Calculated properties

tetragonal (P42/nmc) ZrO2 with N on 3.12% and Cl on 3.12% of the anion sites, unstrained Zr32O60N2Cl2 supercell by PBEsol (remark: the same calculation in r2SCAN+rVV10 missed its lab check; the tetragonal cell is distorted, and is tetragonal only on average; linear only in small fields; functionals disagree widely) -> orientationally averaged static dielectric constant, clamped cell 86.6, smallest principal value of εr^S (static) 22.3, intermediate principal static dielectric constant at constant strain 61.4, highest principal static relative permittivity at constant strain 176.1
polar orthorhombic (Pca21) ZrO2 with Si on 3.12% of the cation sites and Sn on 3.12% of the cation sites, stress-free, one quasi-random Zr30SiSnO64 cell by r2SCAN -> orientationally averaged static dielectric constant, clamped cell 27.0, static dielectric tensor component ε11 at fixed strain, with 1 along the long axis a 20.7, ε22(0), electronic plus ionic, at fixed strain 29.0, static k value along the polar c axis at fixed strain 31.4
perovskite BaZrO3 with 2 substitutional Er_Zr and 1 V_O in 8 formula units, most stable configuration found, relaxed to zero stress, Pmm2, apc ≤ bpc ≤ cpc, single-domain at 0 K, fixed strain by PBEsol (remark: the same calculation in r2SCAN+rVV10 missed its lab check; the cell is polar, so this may be a frozen ferroelectric's response) -> avg. static dielectric constant κ 43.9, static relative permittivity along the a axis 50.0, b-axis static dielectric constant 41.5, total (ionic + electronic) dielectric constant in the c direction 40.1
HfO2:Ba,Nb (6.25 and 12.5 cat%, respectively) in the monoclinic P21/c phase, zero stress, one Hf26Nb4Ba2O64 special quasirandom structure (SQS) by PBEsol -> orientationally averaged static dielectric constant, clamped cell 21.9, smallest principal value of εr^S (static) 17.1, intermediate principal static dielectric constant at constant strain 24.0, highest principal static relative permittivity at constant strain 24.5
anatase TiO2 with 4 P for Ti and 1 Ti vacancy in 12 formula units, lowest arrangement found, stress-free, space group P1, the ideal anatase cell's axes a ≤ b, single domain at 0 K and fixed strain by LDA (remark: the same calculation in r2SCAN+rVV10 missed its lab check; the anatase cell is partly reconstructed) -> avg. static dielectric constant κ 19.7, static relative permittivity along the a axis 19.4, b-axis static dielectric constant 24.6, total (ionic + electronic) dielectric constant in the c direction 15.2
Al- and H-doped o-HfO2 (Pca2₁), Al on 6.25% of cation sites and H on 3.12% of anion sites, zero stress, one Hf30Al2O62H2 special quasirandom structure (SQS) by PBEsol -> orientationally averaged static dielectric constant, clamped cell 22.5, static dielectric tensor component ε11 at fixed strain, with 1 along the long axis a 19.4, ε22(0), electronic plus ionic, at fixed strain 24.6, static k value along the polar c axis at fixed strain 23.3
Al- and H-doped o-Hf0.5Zr0.5O2 (Pca2₁), Al on 3.12% of cation sites and H on 1.56% of anion sites, zero stress, one Zr16Hf15AlO63H special quasirandom structure (SQS) by r2SCAN -> orientationally averaged static dielectric constant, clamped cell 23.6, static dielectric tensor component ε11 at fixed strain, with 1 along the long axis a 20.2, ε22(0), electronic plus ionic, at fixed strain 25.7, static k value along the polar c axis at fixed strain 24.7
perovskite SrTiO3 with 2 substitutional Na_Sr and 1 V_O in 8 formula units, 0 K clamped monodomain response, lowest-energy atomic arrangement found, zero-stress geometry in P1, axes apc ≤ bpc ≤ cpc by r2SCAN+rVV10 with PBEsol's Born charges and ε∞ (remark: this method missed its lab check; a very soft mode makes the permittivity uncertain along one axis; the cell is polar, so this may be a frozen ferroelectric's response; its symmetry isn't settled; its force constants are noisier than usual; omits the quantum motion that keeps real SrTiO3 non-polar) -> avg. static dielectric constant κ 227, static relative permittivity along the a axis 402, b-axis static dielectric constant 181, total (ionic + electronic) dielectric constant in the c direction 96.8
sodium-doped ZrO2, monoclinic P21/c polymorph, 6.25% cation-site substitution, 4.69% of O sites vacant as compensation, zero stress, one Zr30Na2O61 special quasirandom structure (SQS) by PBEsol -> orientationally averaged static dielectric constant, clamped cell 19.7, smallest principal value of εr^S (static) 16.9, intermediate principal static dielectric constant at constant strain 20.7, highest principal static relative permittivity at constant strain 21.6
ZrO2:Al (tetragonal P42/nmc, 6.25 cat.% Al, compensating V_O at 1.56% of O sites, dopants sequentially filling adjacent cation planes ⊥ polar-phase c axis), unstrained Zr30Al2O63 supercell by LDA (remark: the same calculation in r2SCAN+rVV10 missed its lab check) -> orientationally averaged static dielectric constant, clamped cell 36.2, smallest principal value of εr^S (static) 21.8, intermediate principal static dielectric constant at constant strain 41.5, highest principal static relative permittivity at constant strain 45.4
C-doped m-Hf0.5Zr0.5O2 (P21/c), 1.56% of anion sites substituted, with 1.56% compensating O vacancies, zero stress, one Hf16Zr16CO62 special quasirandom structure (SQS) by r2SCAN -> orientationally averaged static dielectric constant, clamped cell 18.8, smallest principal value of εr^S (static) 16.0, intermediate principal static dielectric constant at constant strain 19.7, highest principal static relative permittivity at constant strain 20.8
Pca2₁ Hf0.75Zr0.25O2 with 12.5% Ga on cation sites, compensated by vacancies on 3.12% of O sites, zero stress, one Hf21Zr7Ga4O62 special quasirandom structure (SQS) by LDA -> orientationally averaged static dielectric constant, clamped cell 23.8, static dielectric tensor component ε11 at fixed strain, with 1 along the long axis a 19.7, ε22(0), electronic plus ionic, at fixed strain 24.3, static k value along the polar c axis at fixed strain 27.4